Benchmark for Mn (P4132)

Density. Calculations give 6.39 g/cm³ with r2SCAN. Measurements give 7.26 g/cm³ (β, 293 K).

Debye temperature. Calculations give 447 K with r2SCAN. Experiment gives 330 K (β, resistivity, from data between one third of the Debye temperature and the Debye temperature).

Formation energy. Calculations give 0.02 eV/atom with r2SCAN. Experiment gives 2 kJ/mol, or 0.021 eV/atom (formation enthalpy, β, 298 K).